formula	space group	case	functional	result
C8H12Cl4N4O2V2	P-1	at 1 GPa	HSE06+D3	maximum spin magnetic moment on a single atom 1.044 Bohr magnetons
Br5 Li2 Ni1	Cm	biaxially strained by +1.6% in the (010) plane, cell otherwise fixed	PBEsol	maximum spin magnetic moment on a single atom 0.309 Bohr magnetons; E_strain 1.323 meV per atom; half-trace of the in-plane stress tensor (compression negative) 0.580 GPa